Simulation summary

[ωB97M-V/SMD//B3LYP-D4] second transition state in the aqueous cleavage of the Si-Si bond of SiH(SiH3)2-SiH3 (a cluster model of silicon) by water, 6 further explicit waters, in pure water, associative path; at this point: Si-Si breaks and H transfer: Si–Si(leaving group) Wiberg bond index = 0.25, IAO net charge q(Si) of the central atom = 0.58 e, partial charge on the leaving silicon from intrinsic atomic orbital analysis = -0.19 e
[DD-PBE0 on HSE06 geometries] beta-silicon nitride, vacancy-Hf pair (V_N–Hf_Si), charge 0, spin 1/2, on the N site with 3 Si at a mean 1.73 Å, about Cs symmetry, nucleus: N with 3 Si at 1.72 to 1.75 Å, 3.52 Å from the atom with the most spin, mean of 2 alike: ¹⁴N isotropic hyperfine coupling constant = 11.9 MHz, nitrogen-14 anisotropic hyperfine parameter (A∥ − a)/2 = 2.18 MHz, ¹⁴N nuclear quadrupole coupling constant = -2.25 MHz, N↑ − N↓ in the atom's Voronoi cell = 0.042 electrons
[DD-PBE0 on HSE06 geometries] hafnon (hafnium silicate), vacancy-B pair (V_O–B_Si), charge 0, spin 1/2, about Cs symmetry, nucleus: O with 1 Si at 1.63 Å and 2 Hf at 2.10 to 2.26 Å, 2.1 Å from the atom with the most spin: ¹⁷O isotropic hyperfine coupling constant = -25.0 MHz, electron–nuclear dipolar coupling constant T for ¹⁷O (A∥ = A_iso + 2T) = -1.29 MHz, ¹⁷O quadrupole coupling constant = -2.97 MHz, N↑ − N↓ in the atom's Voronoi cell = 0.012 electrons
[RPBE//r2SCAN+rVV10] initially clean ZrN(100) after adsorption of 2.4 Br atoms per nm², removal of one surface atom as ZrBr(g), 0.84 nm² surface cell (remark: not checked against measurements; an upper bound): removal energy at the easiest site found, with any ligands taken from the surface = 7.44 eV
[r2SCAN ΔSCF on r2SCAN+rVV10 geometries] hydroxylated wurtzite ZnO(10-10), with 3.0 terminal OH, 3.0 bridging OH and 3.0 H2O per nm², C atom (in C5H7O2; bonded to O and 2 C; one of 2 alike) of reacted acetylacetone (enol) (split into C5H7O2 (on Zn) and H (on O)), coverage 0.75 per nm² (remark: not checked against measurements; other products may be lower): initial-state part of the C 1s shift (relative to C bonded to O and 2 C in gaseous Hacac, C-O 1.25 Å, C-C 1.43 to 1.50 Å) = 0.08 eV
[HSE06 on r2SCAN geometries] amorphous mixed oxide of indium, gallium and zinc in the atomic proportions 4:1:1, O atom (bonded to 2 In, 1 Ga and 1 Zn at 1.83 to 2.33 Å), non-defective cell, melt-quench realization 7 (remark: such values missed their lab check; a learned potential made the glass): ¹⁷O quadrupolar coupling constant C_Q = -3.28 MHz
[B2GP-PLYP-D3(BJ)//ωB97X-D3(BJ)] the gas-phase dissociative ionization e⁻ + Pt(vtms)(CO)2 → Pt(vtms)(CO)⁺ + CO + 2 e⁻, vtms: vinyltrimethylsilane (remark: not checked against measurements): thermodynamic threshold (T = 0 K) = 9.57 eV
[r2SCAN molecular dynamics] amorphous InGaZnO4 with no surface termination, one impact of a neutral 25 eV Ar atom, impact along the surface normal, aimed at 0.1 Å from the centre of the broadest gap between the top-lying atoms, b = 1.13 Å relative to O 1.8 Å below the top and b = 1.83 Å relative to Zn 2.4 Å below the top, slab at 0 K, depths from the host's highest atom, sign negative above it (remark: the total energy wasn't well conserved; one trajectory, not a mean; a learned potential made the glass): lattice kinetic energy of the slab at time 1.2 fs = 0.00 eV, lattice kinetic energy of the slab at time 7.1 fs = 0.00 eV, lattice kinetic energy of the slab at time 13.1 fs = 0.05 eV, lattice kinetic energy of the slab at time 19.4 fs = 1.15 eV, lattice kinetic energy of the slab at time 26.6 fs = 5.38 eV, lattice kinetic energy of the slab at time 34.2 fs = 7.22 eV
[hybrid DFT (HSE06)] 4H-SiC [P63mc], Ti on Si's site next to interstitial C, 4H polytype, charge -1, spin 1/2, on the quasi-cubic site of Si, about Cs symmetry, nucleus: Si with 4 C at 1.80 to 1.90 Å, 2.62 Å from the atom with the most spin, mean of 2 alike (remark: the isotropic part lacks core polarization): A_iso(²⁹Si) = -141 MHz, anisotropic part b of the silicon-29 hyperfine interaction (where A∥ = a + 2b) = -9.24 MHz
[DD-PBE0 on HSE06 geometries] sapphire (aluminum oxide), Ta at the Al position (Ta_Al), charge -1, spin 3/2, about C3 symmetry, nucleus: Al with 6 O at 1.87 to 1.99 Å, 2.69 Å from the atom with the most spin (remark: the isotropic part lacks core polarization): ²⁷Al isotropic hyperfine coupling constant = -3.08 MHz, ²⁷Al dipolar hyperfine coupling b (A_∥ = a_iso + 2b) = 1.10 MHz
[PBEsol ΔSCF on r2SCAN+rVV10 geometries] amorphous HfO2 with 6.7 OH groups/nm², surface Hf atom (bonded to 6 O, and to O of the adsorbate; 3.1 Å below the adsorbate-free surface's top heavy atom) beside intact adsorbed SOCl2, adsorption density 0.84 nm⁻² (remark: its lab check passed, but had no case like this; one small patch, and a learned potential made the glass; at best metastable, as a reacted form is lower; less sure for a transition metal in a compound): Hf 4f7/2 relative binding energy (substrate line set to zero) = 0.38 eV
[r2SCAN+rVV10 + harmonic transition-state theory on rescaled r2SCAN geometries and vibrations] W (tungsten) [Pm-3n], interstitial Br diffusion, p(HBr) = p(H2) = 1 bar, assuming a dilute solution and no compound formation (remark: not checked against measurements; the small cell strains the saddle, raising its energy): base-10 logarithm of the permeability in atoms per meter per second at 100 °C = -123.9, base-10 logarithm of the permeability in atoms per meter per second at 400 °C = -61.2, base-10 logarithm of the permeability in atoms per meter per second at 800 °C = -32.1
[ωB97M-V/SMD//B3LYP-D4] Ge-Si bond oxidation by H2O2 + HCl in water (SiGe, cluster model Ge(OH)3-SiH3), 3 additional explicit water molecules, 1 M preassociated etchant, stepwise oxidation (remark: this method missed its lab check; no saddle was found, so a constrained structure stands in for it): electronic energy of the first transition state relative to the separated reactants (Si-O forms, Ge-Si breaks and H transfer) = -24.6 kJ/mol, ΔE(TS3, Si–O cleavage) relative to isolated reactants = -57.3 kJ/mol
[G0W0@ωB97X-D3(BJ)//ωB97X-D3(BJ)] gaseous BF2(OH2), name: aquadifluoroboron (remark: not checked against measurements): binding energy of occupied level 1, counted from the highest, with levels of like energy grouped = 8.1 eV, binding energy of occupied level 2, counted from the highest, with levels of like energy grouped = 14.7 eV, binding energy of occupied level 3, counted from the highest, with levels of like energy grouped = 14.8 eV, binding energy of occupied level 4, counted from the highest, with levels of like energy grouped = 15.0 eV, binding energy of occupied level 5, counted from the highest, with levels of like energy grouped = 15.2 eV, binding energy of occupied level 6, counted from the highest, with levels of like energy grouped = 15.8 eV
[TASK on r2SCAN geometries] InSb (space group F-43m) doped with 4.5×10²⁰ cm⁻³ Sc occupying 3.12% of the In sublattice, ordered doping with neutral centers, lattice parameters constrained to undoped r2SCAN+rVV10 values, excluding spin-orbit coupling (remark: not checked against measurements): shift of the valence band maximum on doping, referenced to the host atomic cores = -0.077 eV, unfolded spectral weight of the valence band maximum = 95 %, Sc character at the top of the valence band = 3.0 %, E_C(doped) − E_C(undoped) with the host cores aligned = 0.103 eV, Bloch spectral weight of the CB edge = 92 %, Sc character at the bottom of the conduction band = 0.3 %
[DFT (r2SCAN)] amorphous mixed oxide of indium, gallium and zinc in the atomic proportions 10:1:1, O atom (bonded to 4 In; 3.66 Å from the defect) at an O vacancy (charge +2; the missing O was bonded to 4 In; nearest metals In at 2.3 Å, In at 2.5 Å, In at 2.5 Å, In at 3.1 Å and In at 3.6 Å) (remark: not checked against measurements; a learned potential made the glass; without the cell's charged background, about 0.2 eV higher per unit of positive charge; with the core hole its sign may differ): O 1s binding energy shift without final-state effects, relative to the O average in the defect-free film = 0.23 eV, initial-state contribution to the O 1s binding energy shift, referenced to the same atom with no defect present = 0.17 eV
[hybrid DFT (HSE06)] interstitial H near the SiO2 interfaces with the +c and −c polar faces of 4H-SiC (interface model 3), 2.4 Å into a-SiO2 from interface 2 (C-face 4H-SiC(000-1)/SiO2), coordinated by 1 O in charge state +1, by 1 O in charge state -1 (remark: one site in one model; includes a wider rearrangement of the stack; its rebonding leaves an atom further out short of a bond; involves a charge that breaks a bond of the interface's own; the H stays a proton, with its electrons on the stack's own atoms; its depth differs with its charge; this method missed its lab check): U_eff (q = 0) = 0.89 eV
[HSE06 at r2SCAN's lattice] alpha-quartz SiO2 [P3221], S on O's site next to Zr on Si's site, charge +3, C1 symmetry, local vibrational mode: the only one, mainly a stretch of O-S, in a phonon gap (remark: its lab check passed, but had no case like this; may lie within the host's longitudinal optical band): mode frequency (harmonic) = 943 cm⁻¹
[DFT (r2SCAN)] BaSnO3 (barium stannate) [Pm-3m], cubic perovskite phase, loaded in tension along [111] under uniaxial-stress conditions (remark: past the first instability in r2SCAN): ε_trans along [1-10] at ε_axial = +12.5% = -2.3 %, ε_trans along [1-10] at ε_axial = +15% = -2.6 %, ε_trans along [1-10] at ε_axial = +17.5% = -2.9 %, ε_trans along [1-10] at ε_axial = +20% = -3.2 %, ε_trans along [1-10] at ε_axial = +22.5% = -3.4 %, ε_trans along [1-10] at ε_axial = +25% = -3.6 %
[DFT (r2SCAN)] amorphous mixed oxide of indium, gallium and zinc in the atomic proportions 1:3:2, Zn atom (bonded to 4 O at 1.88 to 2.04 Å), non-defective cell, melt-quench realization 8 (remark: such values missed their lab check; a learned potential made the glass): QCC C_Q for Zn-67 = -24.4 MHz, asymmetry parameter of the nuclear quadrupole interaction = 0.31
[B3LYP-D4/C-PCM] wet-etch step in which H3PO4 and H3O⁺ in water jointly break the Si-O bond of the SiO2 cluster model Si(OSiH3)(OH)2-OH, 3 more waters included explicitly, 1 mol dm⁻³ etchant with its components already associated, proceeds associatively (remark: this method missed its lab check): ΔG at 25 °C from the lower to the upper of the two points defining the ωB97M-V barrier = 67.8 kJ/mol
[PBE0-D3(BJ)/SMD//B3LYP-D4] reaction of HF with In(OH)2(H2O)–PH2 (model compound for InP) that cleaves the In–P linkage in aqueous solution, 4 additional explicit water molecules, 1 M etchant, pathway in which the metal first binds the incoming group (remark: this method missed its lab check; the change with temperature is unreliable; the metal has fewer neighbors than in many solids, so may react far more easily than its film; the metal may hold too few waters; ωB97M-V's barriers on metals are below measured ones): log10 k (Eyring, per bond, k in s⁻¹, 80 °C, 1 M etchant) = 1.6
[ωB97M-V//ωB97X-D3(BJ)] gaseous Te(NH2)(OtBu), name: amido(tert-butoxo)tellurium: change in cation energy upon geometry optimization from the neutral structure = -0.37 eV
[hybrid DFT (HSE06)] Mg on Al's site near the interface of amorphous Al2O3 on amorphous InGaZnO4, 0.5 Å into the amorphous Al2O3 from interface 2, at a site bonded to 4 O (remark: one site in one model; a metastable level; not converged with the cell's size; this method missed its lab check): thermodynamic transition level ε(0/-1) relative to the valence band maximum of amorphous InGaZnO4 = 1.15 eV, depth of the (0/-1) defect level below the conduction band edge of amorphous InGaZnO4 = 1.47 eV, thermodynamic transition level ε(0/-1) relative to the valence band maximum of amorphous Al2O3 = 1.01 eV, depth of the (0/-1) defect level below the conduction band edge of amorphous Al2O3 = 4.43 eV
[DFT (r2SCAN)] Hf-doped Σ5 (001) twist grain boundary in fcc Rh, solute on the Rh site 1.1 Å away from the interface plane, boundary area of 0.72 nm² per solute atom (remark: this method missed its lab check): dopant or impurity segregation energy, bulk Rh substitutional site as zero (negative if trapped) = -0.12 eV
[HSE06 on r2SCAN geometries] amorphous mixed oxide of indium, gallium and zinc in the atomic proportions 3:1:1, O atom (bonded to 3 In and 1 Zn at 2.16 to 2.27 Å), non-defective cell, melt-quench realization 7 (remark: such values missed their lab check; a learned potential made the glass): ¹⁷O quadrupolar coupling constant C_Q = 2.29 MHz
[harmonic transition-state theory on rev-vdW-DF2] hydrogen loss from adsorbed SiHCl2 (SiHCl2* → SiCl2* + H*) on the Mo/Si-terminated (110) slab of tetragonal MoSi2 (remark: this method missed its lab check on barriers): log10 of the backward rate constant in site⁻¹ s⁻¹ at 300 °C and unit coverages = 10.4
[PBEsol on rescaled r2SCAN geometries] CuAl2 (copper dialuminide) [I4/mcm], Ru_Cu-N_i pair, θ-type cell of 96 sites, r = 3.84 Å, 1 common host neighbour, 4 Al around N (remark: not checked against measurements): pair binding energy (positive when binding is favorable) = 0.093 eV
[LAK on r2SCAN geometries] amorphous indium-zinc oxide (1:5 In:Zn), O atom (bonded to 1 In and 3 Zn; 3.09 Å from the defect) at interstitial H (charge -1; as a hydroxyl; nearest metals Zn at 2.0 Å, Zn at 2.3 Å, Zn at 2.5 Å, Zn at 2.5 Å and Zn at 2.8 Å) (remark: such values missed their lab check; a learned potential made the glass; it may ionize in a larger cell; metals trap two of the electrons, and in HSE06 such forms are almost never as stable as charge +1; the sign means little, as η is near 1): ¹⁷O quadrupolar coupling constant C_Q = 1.92 MHz
[DFT (r2SCAN)] extra O atom at an interstitial site near the amorphous Al2O3/amorphous SiO2 interface, z = 5.5 Å into a-Al2O3 (z = 0 at interface 2), nearest bonded atoms 1 O at q = +2 and 2 Al at q = -2 (remark: one site in one model; the glass itself may hold the carrier; includes a wider rearrangement of the stack; not converged with the cell's size; the same calculation in HSE06 missed its lab check): thermodynamic transition level ε(+1/0) relative to the valence band maximum of amorphous Al2O3 = 0.74 eV
[hybrid DFT (HSE06)] rutile tin dioxide, Os at the Sn position (Os_Sn), charge +1, spin 3/2, about D2h symmetry, nucleus: Os with 6 O at 1.96 to 1.98 Å, part of the defect and with the most spin (remark: transition-metal guests' couplings missed their lab check; much of the isotropic part may be the PAW potential's error; the PAW potential made test molecules' isotropic parts too large; the orbital term is left out, and may be large; the isotropic part lacks core polarization; in a test radical the isotropic part was over 25% off the all-electron value): A_iso(¹⁸⁹Os) = -298 MHz
[B2GP-PLYP-D3(BJ)//ωB97X-D3(BJ)] Cr⁻ formation from gaseous Cr(C6H6) by electron attachment with loss of neutral C6H6 (remark: not checked against measurements): thermodynamic threshold (T = 0 K) = -0.21 eV